Calculated properties

Compound; Symmetry; Theory; Remark; Refractive index at 193 nm
BeMg2Te3; Cmc21; PBEsol; doubtful; 1.346